Relaxed structures from a DFT study of S on Si's site at the 90° Shockley partial in Si (Fd-3m)

They can include metastable forms and reference structures, such as a clean host or a free molecule. Learned potentials proposed many of the starting structures, and made any amorphous part.

The defect in the dipole's cell (SSi575), relaxed in r2SCAN:
576
Lattice="18.8433 -18.9121 -0.0004 21.0148 18.9121 -0.0003 0 0 15.3992" pbc="T T T"
Si 23.09 -12.991 0.045
Si 18.686 -12.2 0.043
Si 25.261 -12.156 0.036
Si 11.952 -9.825 0.035
Si 14.19 -9.033 0.001
Si 9.706 -5.792 0.048
Si 30.807 5.89 0.029
Si 28.492 9.847 0.033
Si 15.168 12.176 0.037
Si 21.753 12.211 0.041
Si 17.343 13.005 0.043
Si 23.969 12.995 0.05
Si 21.018 -16.153 0.107
Si 16.595 -15.344 0.1
Si 16.475 -12.986 0.052
Si 7.476 -6.663 0.053
Si 9.695 -3.375 0.069
Si 31.773 -2.874 0.135
Si 5.069 -2.752 0.112
Si 35.407 2.764 0.125
Si 8.649 2.897 0.128
S 30.995 3.483 0.121
Si 4.349 3.568 0.104
Si 33.021 6.697 0.054
Si 17.246 15.357 0.102
Si 23.872 15.355 0.097
Si 19.423 16.163 0.107
Si 37.962 -0.391 0.197
Si 2.487 0.401 0.199
Si 4.743 -0.396 0.264
Si 35.711 0.407 0.265
Si 31.307 -0.596 0.55
Si 9.091 0.618 0.533
Si 29.039 -0.589 1.427
Si 11.359 0.629 1.422
Si 15.739 -0.395 1.686
Si 22.405 -0.387 1.747
Si 18 0.396 1.747
Si 24.665 0.397 1.679
Si 26.37 -5.92 1.841
Si 26.425 -3.582 1.796
Si 13.146 -3.474 1.822
Si 19.895 -3.539 1.823
Si 28.637 -2.878 1.781
Si 15.446 -2.741 1.815
Si 22.129 -2.736 1.811
Si 18.276 2.746 1.81
Si 24.938 2.745 1.821
Si 11.775 2.911 1.782
Si 27.22 3.467 1.813
Si 13.988 3.599 1.798
Si 20.511 3.55 1.822
Si 14.052 5.938 1.839
Si 15.309 -9.827 1.933
Si 21.952 -9.843 1.917
Si 28.522 -9.794 1.862
Si 17.538 -9.048 1.919
Si 24.147 -9.035 1.905
Si 30.737 -6.78 1.858
Si 17.563 -6.686 1.874
Si 24.164 -6.692 1.862
Si 13.086 -5.855 1.879
Si 19.794 -5.898 1.864
Si 27.335 5.841 1.864
Si 20.627 5.91 1.862
Si 16.257 6.708 1.861
Si 22.861 6.699 1.871
Si 9.688 6.801 1.858
Si 29.62 9.01 1.944
Si 16.28 9.053 1.905
Si 22.896 9.062 1.915
Si 11.905 9.815 1.862
Si 25.128 9.843 1.928
Si 18.476 9.857 1.915
Si 17.718 -16.142 2.038
Si 19.91 -15.348 2.027
Si 13.13 -12.994 2
Si 19.798 -12.992 1.975
Si 15.351 -12.195 1.975
Si 21.994 -12.197 1.965
Si 10.82 -9.03 1.961
Si 10.828 -6.624 1.961
Si 32.916 -5.973 1.968
Si 6.319 -5.893 1.983
Si 32.858 -3.64 2.043
Si 6.246 -3.519 2.023
Si 34.995 -2.763 2.039
Si 8.466 -2.652 2.03
Si 5.443 2.767 2.04
Si 7.57 3.661 2.041
Si 7.511 5.993 1.967
Si 29.605 6.589 1.954
Si 18.44 12.211 1.963
Si 25.106 12.214 1.969
Si 20.639 13.003 1.972
Si 20.536 15.359 2.024
Si 22.734 16.15 2.03
Si 1.418 -0.402 2.119
Si 39.026 0.409 2.12
Si 32.133 2.665 2.119
Si 34.288 3.556 2.056
Si 34.647 -0.417 2.205
Si 5.809 0.419 2.213
Si 8.088 -0.314 2.392
Si 32.369 0.312 2.386
Si 12.371 -0.305 3.417
Si 28.031 0.323 3.417
Si 25.739 -0.394 3.586
Si 14.664 0.407 3.586
Si 29.644 -3.736 3.728
Si 16.548 -3.538 3.747
Si 23.199 -3.528 3.739
Si 18.807 -2.751 3.744
Si 25.421 -2.737 3.715
Si 12.023 -2.648 3.739
Si 19.074 -0.4 3.679
Si 21.327 0.407 3.678
Si 28.387 2.663 3.713
Si 14.992 2.751 3.715
Si 21.583 2.758 3.749
Si 17.213 3.542 3.739
Si 23.84 3.54 3.749
Si 10.772 3.759 3.732
Si 18.648 -9.838 3.85
Si 25.23 -9.823 3.835
Si 20.861 -9.045 3.837
Si 27.425 -9.046 3.789
Si 14.199 -6.666 3.809
Si 20.887 -6.688 3.794
Si 27.425 -6.726 3.769
Si 29.643 -6.042 3.77
Si 16.453 -5.901 3.794
Si 23.1 -5.884 3.782
Si 17.321 5.9 3.781
Si 23.968 5.903 3.788
Si 10.781 6.065 3.77
Si 12.998 6.745 3.768
Si 19.536 6.701 3.791
Si 26.228 6.665 3.798
Si 26.255 9.046 3.844
Si 13.001 9.065 3.789
Si 19.569 9.06 3.835
Si 15.197 9.841 3.835
Si 21.785 9.851 3.846
Si 16.476 -12.985 3.909
Si 23.09 -12.992 3.896
Si 18.687 -12.198 3.896
Si 25.261 -12.156 3.886
Si 11.936 -9.847 3.887
Si 14.175 -9.046 3.852
Si 7.479 -6.669 3.898
Si 9.706 -5.792 3.897
Si 9.695 -3.375 3.918
Si 30.73 3.381 3.893
Si 30.732 5.791 3.898
Si 32.962 6.668 3.909
Si 28.499 9.838 3.875
Si 15.167 12.176 3.887
Si 21.753 12.211 3.891
Si 17.342 13.003 3.896
Si 23.969 12.995 3.9
Si 23.872 15.355 3.947
Si 21.018 -16.153 3.962
Si 16.597 -15.344 3.963
Si 31.771 -2.872 3.976
Si 5.069 -2.753 3.962
Si 35.409 2.762 3.995
Si 8.648 2.896 3.978
Si 4.349 3.567 3.956
Si 17.245 15.355 3.957
Si 19.422 16.161 3.958
Si 4.743 -0.396 4.115
Si 37.953 -0.394 4.052
Si 2.487 0.401 4.051
Si 35.697 0.401 4.117
Si 31.321 -0.59 4.38
Si 9.09 0.618 4.383
Si 29.049 -0.609 5.27
Si 11.358 0.629 5.272
Si 15.738 -0.395 5.536
Si 24.666 0.406 5.534
Si 26.429 -3.583 5.648
Si 28.643 -2.892 5.63
Si 22.405 -0.384 5.597
Si 17.998 0.396 5.597
Si 11.773 2.911 5.63
Si 13.985 3.6 5.646
Si 28.523 -9.794 5.712
Si 30.737 -6.779 5.707
Si 17.561 -6.69 5.724
Si 24.166 -6.691 5.712
Si 13.084 -5.855 5.729
Si 19.793 -5.899 5.714
Si 26.371 -5.921 5.69
Si 13.146 -3.474 5.672
Si 19.898 -3.539 5.672
Si 15.445 -2.741 5.665
Si 22.133 -2.733 5.66
Si 18.27 2.746 5.663
Si 24.965 2.75 5.658
Si 27.272 3.48 5.659
Si 20.503 3.551 5.675
Si 14.052 5.938 5.688
Si 20.627 5.91 5.711
Si 27.337 5.858 5.722
Si 16.256 6.709 5.711
Si 22.863 6.698 5.718
Si 9.689 6.801 5.707
Si 11.905 9.816 5.712
Si 13.102 -13.015 5.84
Si 19.798 -12.993 5.827
Si 15.328 -12.207 5.823
Si 21.994 -12.197 5.815
Si 15.301 -9.837 5.782
Si 21.953 -9.842 5.767
Si 17.532 -9.053 5.768
Si 10.816 -9.028 5.811
Si 24.148 -9.035 5.755
Si 10.828 -6.623 5.811
Si 32.914 -5.97 5.816
Si 6.321 -5.896 5.83
Si 7.513 5.993 5.817
Si 29.596 6.621 5.808
Si 29.613 9.026 5.807
Si 16.279 9.054 5.755
Si 22.897 9.061 5.764
Si 25.131 9.841 5.775
Si 18.476 9.857 5.766
Si 18.44 12.211 5.815
Si 25.107 12.212 5.817
Si 20.639 13.004 5.822
Si 17.717 -16.142 5.896
Si 19.91 -15.348 5.882
Si 32.852 -3.637 5.891
Si 6.247 -3.522 5.871
Si 34.986 -2.755 5.889
Si 8.466 -2.653 5.88
Si 31.968 2.657 5.875
Si 5.446 2.766 5.891
Si 34.189 3.526 5.881
Si 7.572 3.661 5.891
Si 20.535 15.36 5.875
Si 22.733 16.15 5.88
Si 1.416 -0.402 5.969
Si 39.023 0.409 5.971
Si 34.621 -0.408 6.063
Si 5.809 0.419 6.064
Si 8.088 -0.314 6.242
Si 32.339 0.322 6.243
Si 12.37 -0.305 7.266
Si 28.037 0.316 7.267
Si 25.744 -0.393 7.434
Si 14.661 0.407 7.435
Si 19.075 -0.398 7.528
Si 21.329 0.41 7.527
Si 27.426 -9.045 7.639
Si 20.886 -6.689 7.643
Si 27.427 -6.725 7.619
Si 29.645 -6.043 7.621
Si 16.452 -5.901 7.643
Si 23.1 -5.885 7.632
Si 29.648 -3.737 7.583
Si 16.549 -3.538 7.596
Si 23.2 -3.528 7.588
Si 18.809 -2.75 7.592
Si 25.422 -2.737 7.564
Si 12.022 -2.647 7.589
Si 28.389 2.657 7.584
Si 14.984 2.751 7.564
Si 21.599 2.761 7.589
Si 17.201 3.543 7.586
Si 23.864 3.547 7.589
Si 10.774 3.759 7.582
Si 17.319 5.9 7.63
Si 23.967 5.909 7.639
Si 10.782 6.065 7.62
Si 12.999 6.745 7.618
Si 19.535 6.703 7.64
Si 13.001 9.066 7.639
Si 23.092 -12.991 7.745
Si 18.679 -12.201 7.743
Si 25.263 -12.156 7.735
Si 11.933 -9.851 7.735
Si 18.644 -9.841 7.698
Si 25.231 -9.822 7.684
Si 14.172 -9.048 7.701
Si 20.858 -9.047 7.686
Si 14.198 -6.668 7.658
Si 9.705 -5.791 7.748
Si 30.721 5.792 7.746
Si 26.224 6.672 7.653
Si 19.568 9.061 7.685
Si 26.255 9.052 7.697
Si 15.196 9.844 7.685
Si 21.784 9.852 7.694
Si 28.495 9.851 7.731
Si 15.165 12.18 7.737
Si 21.753 12.212 7.74
Si 17.34 13.007 7.745
Si 23.97 12.995 7.749
Si 21.023 -16.153 7.811
Si 16.56 -15.348 7.803
Si 16.464 -12.989 7.753
Si 7.476 -6.662 7.752
Si 9.694 -3.375 7.768
Si 31.774 -2.874 7.833
Si 5.069 -2.755 7.811
Si 35.359 2.76 7.824
Si 8.65 2.896 7.828
Si 30.724 3.377 7.779
Si 4.352 3.568 7.806
Si 32.952 6.663 7.756
Si 17.239 15.359 7.806
Si 23.872 15.355 7.797
Si 19.417 16.164 7.807
Si 37.946 -0.391 7.901
Si 2.487 0.4 7.901
Si 4.743 -0.397 7.965
Si 35.686 0.404 7.968
Si 31.328 -0.595 8.242
Si 9.091 0.618 8.233
Si 29.054 -0.61 9.125
Si 11.359 0.629 9.122
Si 15.736 -0.395 9.384
Si 22.405 -0.386 9.445
Si 17.995 0.396 9.444
Si 24.667 0.405 9.384
Si 26.371 -5.92 9.539
Si 26.429 -3.582 9.498
Si 13.146 -3.474 9.521
Si 19.896 -3.541 9.521
Si 28.644 -2.893 9.483
Si 15.444 -2.741 9.514
Si 22.132 -2.735 9.509
Si 18.266 2.747 9.502
Si 24.958 2.75 9.51
Si 11.774 2.911 9.482
Si 27.266 3.48 9.519
Si 13.986 3.6 9.499
Si 20.496 3.552 9.508
Si 14.052 5.939 9.539
Si 15.299 -9.838 9.63
Si 21.953 -9.843 9.615
Si 28.523 -9.795 9.561
Si 17.53 -9.054 9.617
Si 24.148 -9.035 9.604
Si 30.738 -6.78 9.558
Si 17.56 -6.691 9.573
Si 24.166 -6.691 9.561
Si 13.084 -5.855 9.578
Si 19.792 -5.9 9.563
Si 20.625 5.911 9.559
Si 27.335 5.859 9.576
Si 16.257 6.709 9.56
Si 22.86 6.702 9.568
Si 9.69 6.801 9.557
Si 16.279 9.054 9.604
Si 22.895 9.064 9.613
Si 11.905 9.816 9.562
Si 25.129 9.844 9.626
Si 18.475 9.859 9.615
Si 17.706 -16.142 9.731
Si 19.903 -15.349 9.723
Si 13.098 -13.015 9.686
Si 19.797 -12.993 9.672
Si 15.325 -12.208 9.671
Si 21.993 -12.197 9.662
Si 10.815 -9.028 9.66
Si 10.828 -6.623 9.661
Si 32.914 -5.968 9.67
Si 6.32 -5.894 9.684
Si 6.247 -3.52 9.723
Si 34.985 -2.753 9.742
Si 8.466 -2.652 9.73
Si 5.448 2.766 9.74
Si 34.178 3.526 9.739
Si 7.574 3.661 9.741
Si 7.513 5.993 9.666
Si 29.594 6.624 9.656
Si 29.611 9.029 9.658
Si 18.439 12.214 9.664
Si 25.107 12.215 9.668
Si 20.638 13.005 9.672
Si 20.533 15.36 9.724
Si 22.732 16.15 9.729
Si 32.851 -3.634 9.75
Si 1.413 -0.401 9.818
Si 39.019 0.41 9.819
Si 31.953 2.662 9.777
Si 34.618 -0.406 9.919
Si 5.811 0.419 9.912
Si 8.089 -0.314 10.092
Si 32.335 0.325 10.11
Si 12.371 -0.305 11.117
Si 28.037 0.315 11.121
Si 25.74 -0.396 11.285
Si 14.664 0.407 11.286
Si 29.648 -3.734 11.437
Si 16.546 -3.539 11.444
Si 23.197 -3.529 11.438
Si 18.805 -2.751 11.44
Si 25.419 -2.739 11.415
Si 12.023 -2.647 11.439
Si 19.07 -0.4 11.375
Si 21.322 0.407 11.373
Si 28.37 2.658 11.45
Si 14.992 2.751 11.414
Si 21.57 2.759 11.425
Si 17.213 3.542 11.437
Si 23.817 3.549 11.417
Si 10.774 3.76 11.433
Si 18.646 -9.84 11.546
Si 25.23 -9.822 11.533
Si 20.859 -9.047 11.535
Si 27.427 -9.045 11.488
Si 14.198 -6.667 11.507
Si 20.886 -6.688 11.492
Si 27.428 -6.725 11.468
Si 29.647 -6.041 11.471
Si 16.452 -5.901 11.492
Si 23.099 -5.885 11.481
Si 17.32 5.9 11.48
Si 23.962 5.909 11.486
Si 10.781 6.065 11.471
Si 12.999 6.745 11.469
Si 19.535 6.701 11.49
Si 26.222 6.673 11.504
Si 13.002 9.066 11.49
Si 19.569 9.06 11.534
Si 26.252 9.052 11.547
Si 15.198 9.842 11.535
Si 21.784 9.852 11.544
Si 16.574 -15.346 11.648
Si 16.473 -12.986 11.597
Si 23.091 -12.992 11.594
Si 18.685 -12.2 11.59
Si 25.262 -12.156 11.584
Si 11.935 -9.848 11.584
Si 14.174 -9.047 11.55
Si 7.477 -6.664 11.604
Si 9.706 -5.791 11.598
Si 9.695 -3.375 11.619
Si 30.724 5.8 11.593
Si 32.958 6.667 11.604
Si 28.495 9.846 11.584
Si 15.167 12.177 11.587
Si 21.753 12.211 11.59
Si 17.34 13.009 11.597
Si 23.969 12.996 11.599
Si 23.872 15.356 11.645
Si 21.019 -16.153 11.655
Si 31.773 -2.862 11.692
Si 5.069 -2.753 11.661
Si 2.489 0.401 11.747
Si 35.377 2.761 11.664
Si 8.65 2.897 11.679
Si 30.704 3.394 11.678
Si 4.349 3.568 11.652
Si 17.239 15.363 11.658
Si 19.419 16.164 11.658
Si 4.744 -0.396 11.813
Si 37.948 -0.391 11.752
Si 35.689 0.406 11.82
Si 31.316 -0.579 12.109
Si 9.091 0.618 12.083
Si 29.035 -0.619 12.985
Si 11.359 0.629 12.972
Si 15.739 -0.395 13.235
Si 24.654 0.403 13.229
Si 26.42 -3.592 13.349
Si 28.633 -2.9 13.334
Si 22.397 -0.386 13.292
Si 18 0.396 13.296
Si 24.904 2.754 13.33
Si 11.775 2.911 13.332
Si 27.172 3.474 13.336
Si 13.988 3.599 13.348
Si 28.522 -9.793 13.412
Si 30.737 -6.778 13.41
Si 17.562 -6.687 13.422
Si 24.162 -6.696 13.411
Si 13.085 -5.855 13.428
Si 19.793 -5.899 13.412
Si 26.367 -5.927 13.388
Si 13.146 -3.474 13.371
Si 19.893 -3.54 13.369
Si 15.446 -2.741 13.364
Si 22.126 -2.736 13.357
Si 18.276 2.746 13.359
Si 20.509 3.551 13.368
Si 27.326 5.847 13.424
Si 14.052 5.938 13.389
Si 20.626 5.91 13.41
Si 16.257 6.708 13.411
Si 22.86 6.7 13.419
Si 9.689 6.802 13.407
Si 11.905 9.817 13.413
Si 13.128 -12.998 13.526
Si 19.797 -12.993 13.522
Si 15.349 -12.197 13.517
Si 21.993 -12.198 13.512
Si 15.308 -9.829 13.478
Si 21.951 -9.845 13.465
Si 10.817 -9.03 13.511
Si 17.537 -9.049 13.466
Si 24.146 -9.038 13.453
Si 10.827 -6.624 13.51
Si 32.916 -5.972 13.517
Si 6.319 -5.893 13.533
Si 7.512 5.994 13.516
Si 29.595 6.604 13.502
Si 29.613 9.02 13.517
Si 16.28 9.052 13.454
Si 22.895 9.062 13.464
Si 25.128 9.844 13.477
Si 18.477 9.856 13.464
Si 18.441 12.21 13.512
Si 25.106 12.215 13.518
Si 20.64 13.004 13.521
Si 17.716 -16.142 13.578
Si 19.909 -15.348 13.571
Si 32.854 -3.639 13.597
Si 6.246 -3.519 13.573
Si 8.466 -2.652 13.58
Si 34.982 -2.746 13.595
Si 32.042 2.693 13.609
Si 5.444 2.767 13.589
Si 34.241 3.55 13.59
Si 7.571 3.662 13.59
Si 20.536 15.359 13.572
Si 22.734 16.15 13.578
Si 1.42 -0.401 13.665
Si 39.03 0.411 13.665
Si 34.617 -0.393 13.774
Si 5.809 0.419 13.762
Si 8.088 -0.313 13.942
Si 32.329 0.342 13.981
Si 12.371 -0.305 14.966
Si 27.963 0.271 14.964
Si 25.703 -0.445 15.124
Si 14.664 0.406 15.136
Si 19.076 -0.397 15.228
Si 21.33 0.41 15.227
Si 28.102 2.571 15.242
Si 27.425 -9.044 15.339
Si 20.877 -6.698 15.342
Si 27.425 -6.724 15.319
Si 29.643 -6.04 15.323
Si 16.458 -5.895 15.343
Si 23.087 -5.901 15.331
Si 29.644 -3.734 15.287
Si 23.174 -3.553 15.287
Si 16.551 -3.534 15.296
Si 25.386 -2.773 15.262
Si 18.811 -2.748 15.292
Si 12.023 -2.648 15.289
Si 14.992 2.751 15.264
Si 21.595 2.761 15.291
Si 17.213 3.542 15.288
Si 23.855 3.546 15.291
Si 10.773 3.76 15.282
Si 17.321 5.899 15.331
Si 23.964 5.908 15.339
Si 10.781 6.065 15.32
Si 12.999 6.745 15.318
Si 19.536 6.701 15.341
Si 13.002 9.065 15.339
Si 18.644 -9.842 15.397
Si 25.229 -9.822 15.384
Si 20.856 -9.053 15.385
Si 14.206 -6.657 15.357
Si 26.221 6.672 15.351
Si 19.569 9.059 15.384
Si 26.251 9.051 15.397
Si 15.198 9.842 15.384
Si 21.785 9.851 15.395
